1T-platinum disulfide, P at the S position (PS), in the growth limit that most favours this defect; r2SCAN+rVV10 with HSE06 band edges; formation energy with the Fermi level at midgap 1.20 eV